DFT results

Within MACE-MPA-0+D3(BJ) (machine-learned potential), ordered Ge0.5Si2.5N4 (R-3m) is found to have a V/N of 8.6 Å^3/atom.